a short-circuited Pt(111)/wurtzite Al0.67Sc0.33N(0001)/Pt(111) capacitor (8 cation planes thick, ordered alloy with zigzag chains of the rarer cation, fcc Pt strained to fit the film, single domain, with 1/3 O added for each outermost cation at its top interface, at the bottom electrode) was studied in RPBE on r2SCAN+rVV10 geometries (remark: the same calculation in r2SCAN+rVV10 missed its lab check; an interface reacted; includes any change in the interface's bonding), where its change in the interfacial barrier EC − EF on ferroelectric switching (P away from minus toward the electrode) equals -0.55 eV.
Within TASK on r2SCAN+rVV10 geometries, a ferroelectric o-phase (Pca21) ZrO2 (001) layer between two grounded Ti-terminated TiN (111) contacts (8 cation planes thick, rock-salt TiN strained to fit the film, abrupt single-domain model, polarization counted from cubic fluorite, with 1/2 O added for each outermost cation at its top interface, at the top electrode) (remark: the same calculation in r2SCAN+rVV10 missed its lab check; a band edge is near the Fermi level in r2SCAN+rVV10, so carriers may spill into the film; electrons in the film probably pin an interface's barrier; includes any change in the interface's bonding) is found to have a change in the interfacial barrier EC − EF on ferroelectric switching (P away from minus toward the electrode) of 0.26 eV.
a shorted capacitor of polar (Pca21) Hf0.5Zr0.5O2 (001) between Ta-ended TaN(111) electrodes (8 cation planes thick, ordered alloy, rock-salt TaN strained to fit the film, abrupt single-domain model, polarization counted from cubic fluorite, with 1/2 O removed and 1/2 F added for each outermost cation at its top interface, at the bottom electrode) was studied in spin-polarized r2SCAN+rVV10 on geometries relaxed without spin (remark: the same calculation in r2SCAN+rVV10 missed its lab check; an electrode reconstructed; includes any change in the interface's bonding), where its change in the interfacial barrier EC − EF on ferroelectric switching (P away from minus toward the electrode) equals -0.90 eV.
Within PBEsol with a finer k-mesh on r2SCAN+rVV10 geometries, a shorted capacitor of wurtzite Al0.67Sc0.33N (0001) between Ti-ended TiN(111) electrodes (8 cation planes thick, ordered alloy with zigzag chains of the rarer cation, rock-salt TiN strained to fit the film, single domain, with Mg in place of all the outermost cations at its top interface, at the bottom electrode) (remark: the same calculation in r2SCAN+rVV10 missed its lab check; the electrode is strained by up to 5.6%; an interface reacted; includes any change in the interface's bonding) is found to have a change in the interfacial barrier EC − EF on ferroelectric switching (P away from minus toward the electrode) of -1.10 eV.